Simulation summary

- NbNiP in Pnma: r2SCAN meta-GGA magnetic moment 0.00 μB/atom
- GeOs4Te7 in R3: r2SCAN meta-GGA magnetic moment 0.00 μB/atom
- KLiO in P63/mmc: HSE06 hybrid DFT magnetic moment 0.00 μB/atom
- Lu₂Hf₃ in P2₁/m: r2SCAN meta-GGA magnetic moment 0.00 μB/atom
- ε-CoSi: DFT (PBEsol) magnetic moment 0.00 μB/atom
- Mn₂Co₅Ir₁₃ in R3m: r2SCAN meta-GGA magnetic moment 0.03 μB/atom
- Sc₄Co₇Ge in P3̄m1: r2SCAN meta-GGA magnetic moment 0.75 μB/atom
- KSrMg₂SnSi in P4/nmm: r²SCAN+rVV10 magnetic moment 0.00 μB/atom
- Ga2SeS in R3m: HSE06+D3 magnetic moment 0.00 μB/atom
- MgHg₂CdGe₂Si₂P₈ in P1: r2SCAN meta-GGA magnetic moment 0.00 μB/atom
- Mg6Cd6Sn12P23H in P1: HSEsol magnetic moment 0.00 μB/atom
- InBF₄ in Pnma: r²SCAN+rVV10 magnetic moment 0.00 μB/atom